crystal  method  remark  result
H_i defect in amorphous In-Ga-Zn oxide, cation ratio In:Ga:Zn = 1:1:4  r²SCAN + transition-state theory  a learned potential made the glass; the activation energy is too high, to judge by measurements  σ$_{Ea}$ of the defect diffusion coefficient over samples, charge +1, 100 to 400 °C 0.12 eV
H_i in a-Sn-Zn-O (Sn:Zn = 1:1)  DD-PBE0 + transition-state theory with r²SCAN prefactors  a learned potential made the glass; the activation energy is too high, to judge by measurements on In-Ga-Zn oxides  σ$_{Ea}$ of the defect diffusion coefficient over samples, charge +1, 100 to 400 °C 0.14 eV
O-vacancy defect in an a-Ga-Zn-O film composition of Ga:Zn = 1:5 (atomic)  HSE06 (relaxed in HSE06) + transition-state theory with r²SCAN prefactors  a learned potential made the glass; not checked against measurements  σ$_{Ea}$ of the defect diffusion coefficient over samples, charge +2, 100 to 400 °C 0.14 eV
interstitial H in amorphous Ga-Zn oxide (Ga:Zn = 1:2)  HSE06 (relaxed in HSE06) + transition-state theory with r²SCAN prefactors  a learned potential made the glass; the activation energy is too high, to judge by measurements  σ$_{Ea}$ of the defect diffusion coefficient over samples, charge +1, 100 to 400 °C 0.16 eV